First-principles data

Hf3Br2Cl4 (No. 156), -2.25% biaxial strain parallel to (0001) by PET-OMat-S+D3(BJ) (machine-learned potential) => mean atomic volume 21.4 Å³ per atom
AuGeSb (No. 216), under uniaxial strain of +1% in the [110] direction by MACE-MPA-0 (machine-learned potential) => mean atomic volume 24.0 Å³ per atom